Within DFT (r2SCAN), CuAlF4 [P21/c] is found to have an adsorbate bond length d(CO) of 1.130 angstrom.